{"compound": "gas-phase electron-impact dissociative ionization e + GeFBr → GeBr⁺ + F + 2e", "method": "ωB97M-V//ωB97X-D3(BJ)", "remark": "not checked against measurements", "E_th (thermochemical, 0 K) [eV]": 12.63}
{"compound": "the gas-phase dissociative electron attachment e⁻ + W(C6H6)(CO)3 → W(C6H6)(CO)2⁻ + CO", "method": "B2GP-PLYP-D3(BJ)//ωB97X-D3(BJ)", "remark": "not checked against measurements", "E_th (thermochemical, 0 K) [eV]": 1.30}
{"compound": "electron-impact fragmentation of TaO₂(OH) gas into the cation TaO(OH)⁺ and the atomic anion O⁻", "method": "B2GP-PLYP-D3(BJ)//ωB97X-D3(BJ)", "remark": "not checked against measurements", "E_th (thermochemical, 0 K) [eV]": 12.86}
{"compound": "gas-phase dissociative ionization e⁻ + tBuOH → CH3C(CH2)(CH3)OH⁺ (rearranged) + H + 2 e⁻", "system": "parent molecule: tert-butanol", "method": "PBE0-D3(BJ)//ωB97X-D3(BJ)", "E_th (thermochemical, 0 K) [eV]": 9.99}
{"compound": "gas-phase DEA reaction CHBrI₂ + e⁻ → CHBrI + I⁻", "method": "r2SCAN-D4//ωB97X-D3(BJ)", "remark": "not checked against measurements", "E_th (thermochemical, 0 K) [eV]": -1.28}
{"compound": "gas-phase dissociative ionization e⁻ + Zn(OH)(iPr-amd) → Zn(iPr-amd) + OH⁺ + 2 e⁻", "system": "iPr-amd: N,N'-diisopropylacetamidinato", "method": "PBE0-D3(BJ)//ωB97X-D3(BJ)", "remark": "not checked against measurements", "E_th (thermochemical, 0 K) [eV]": 17.10}
{"compound": "IrF₃ + Cl⁺ + 2e⁻ channel in the electron ionization of gas-phase IrF₃Cl", "method": "B2GP-PLYP-D3(BJ)//ωB97X-D3(BJ)", "remark": "not checked against measurements", "E_th (thermochemical, 0 K) [eV]": 15.77}
{"compound": "gas-phase dissociative electron attachment e⁻ + Nb(NMe2)5 → Nb(NMe2)4⁻ + NMe2", "method": "r2SCAN-D4//ωB97X-D3(BJ)", "remark": "not checked against measurements; a ground state's spin is unsure", "E_th (thermochemical, 0 K) [eV]": 2.35}
{"compound": "the gas-phase dissociative electron attachment e⁻ + SiF2I → SiFI + F⁻", "method": "PBE0-D3(BJ)//ωB97X-D3(BJ)", "remark": "not checked against measurements", "E_th (thermochemical, 0 K) [eV]": 1.44}
{"compound": "gas-phase ion-pair formation e⁻ + HiPr-fmd → (CH3)2CHNHCHNC(CH3)2⁺ + H⁻ + e⁻", "system": "parent molecule: N,N'-diisopropylformamidine", "method": "ωB97M-V//ωB97X-D3(BJ)", "remark": "not checked against measurements", "E_th (thermochemical, 0 K) [eV]": 8.04}
{"compound": "gas-phase ion-pair formation e⁻ + MoO2Cl(OEt) → MoO2Cl⁻ + OEt⁺ (rearranged) + e⁻", "method": "CCSD(T)//ωB97X-D3(BJ)", "remark": "not checked against measurements; some of this molecule's thresholds have a large triples correction; a ground state's spin is unsure", "E_th (thermochemical, 0 K) [eV]": 8.19}
{"compound": "gas-phase dissociative ionization e⁻ + BMe2(OiPr) → BMe2 + OiPr⁺ (rearranged) + 2 e⁻", "method": "B2GP-PLYP-D3(BJ)//ωB97X-D3(BJ)", "remark": "not checked against measurements", "E_th (thermochemical, 0 K) [eV]": 11.48}
{"compound": "ZrO + H⁺ + 2e⁻ channel in the electron ionization of gas-phase Zr(O)H", "method": "CCSD(T)//ωB97X-D3(BJ)", "remark": "not checked against measurements; some of this molecule's thresholds have a large triples correction; a ground state's spin is unsure", "E_th (thermochemical, 0 K) [eV]": 16.29}
{"compound": "gas-phase dissociative electron attachment e⁻ + AlMe2(OSiMe3) → AlMe(OSiMe3) + CH3⁻", "method": "ωB97M-V//ωB97X-D3(BJ)", "remark": "not checked against measurements", "E_th (thermochemical, 0 K) [eV]": 3.58}
{"compound": "gas-phase dissociative electron attachment e⁻ + MgCl(OiPr) → Mg(OiPr)⁻ + Cl", "method": "ωB97M-V//ωB97X-D3(BJ)", "remark": "not checked against measurements", "E_th (thermochemical, 0 K) [eV]": 3.57}
{"compound": "gas-phase ion-pair formation e⁻ + Al(NEtMe)2 → Al(NEtMe)⁺ + NEtMe⁻ + e⁻", "method": "ωB97M-V//ωB97X-D3(BJ)", "remark": "not checked against measurements", "E_th (thermochemical, 0 K) [eV]": 8.84}
{"compound": "gas-phase dissociative electron attachment e⁻ + MoO2Cl(NEtMe) → MoOCl(NEtMe) + O⁻", "method": "r2SCAN-D4//ωB97X-D3(BJ)", "remark": "not checked against measurements; a ground state's spin is unsure", "E_th (thermochemical, 0 K) [eV]": 5.31}
{"compound": "dissociative ionization of gaseous GaF(OH) by electron impact to give GaF + OH⁺ + 2 e⁻", "method": "B2GP-PLYP-D3(BJ)//ωB97X-D3(BJ)", "remark": "not checked against measurements", "E_th (thermochemical, 0 K) [eV]": 14.86}
{"compound": "gas-phase dissociative ionization e⁻ + SnH3(iPr) → SnH2(iPr) + H⁺ + 2 e⁻", "method": "ωB97M-V//ωB97X-D3(BJ)", "remark": "not checked against measurements", "E_th (thermochemical, 0 K) [eV]": 16.66}
{"compound": "gas-phase dissociative ionization e⁻ + 4-ClC6H4NH2 → C6H6N⁺ (SMILES Nc1cc[c]cc1) + Cl + 2 e⁻", "system": "parent molecule: 4-chloroaniline", "method": "r2SCAN-D4//ωB97X-D3(BJ)", "E_th (thermochemical, 0 K) [eV]": 11.53}
{"compound": "dissociative ionization of gaseous Hf(NH₂)₃ by electron impact to give Hf(NH₂)₂ + NH₂⁺ + 2 e⁻", "method": "B2GP-PLYP-D3(BJ)//ωB97X-D3(BJ)", "remark": "not checked against measurements; the spin-orbit correction may lower a closed shell slightly too much", "E_th (thermochemical, 0 K) [eV]": 15.39}
{"compound": "process MnI(g) + e⁻ → Mn(g) + I⁺(g) + 2e⁻", "method": "CCSD(T)//ωB97X-D3(BJ)", "remark": "not checked against measurements; includes a large, rough spin-orbit shift", "E_th (thermochemical, 0 K) [eV]": 12.41}
{"compound": "gas-phase DEA reaction Si₂H₅Cl + e⁻ → Si₂H₅ + Cl⁻", "system": "parent molecule: chlorodisilane", "method": "r2SCAN-D4//ωB97X-D3(BJ)", "remark": "not checked against measurements", "E_th (thermochemical, 0 K) [eV]": 0.83}
{"compound": "the gas-phase dissociative electron attachment e⁻ + NHEt → NEt + H⁻", "system": "parent molecule: ethylaminyl radical", "method": "PBE0-D3(BJ)//ωB97X-D3(BJ)", "remark": "not checked against measurements", "E_th (thermochemical, 0 K) [eV]": 2.97}